{"formula": "Ca3Si2O6(OH)2·2H2O", "sg": "Cc", "xc": "r²SCAN shifted to the HSE06 gap", "refractive index extrapolated to infinite wavelength": 1.62, "electronic dielectric constant": 2.61, "refractive index n (λ = 589 nm)": 1.63, "static electronic birefringence": 0.015, "optical anisotropy Δn (589 nm)": 0.015, "Vd": 70, "measured": "refractive index 1.62 (afwillite, powder, mean index)"}
{"formula": "rhombohedral Sr2Mg16Zn", "sg": "R3m, #160", "xc": "r²SCAN", "plasma frequency [eV]": 3.75, "Fermi-surface rms average of vF [×10⁵ m/s]": 5.36, "interconnect figure of merit ρλ [×10⁻¹⁶ Ω m²]": 19.9, "plasma frequency along the direction where it is lowest [eV]": 3.58, "maximum plasma frequency [eV]": 4.08, "figure of merit ρλ along the optimal transport axis [×10⁻¹⁶ Ω m²]": 17.0}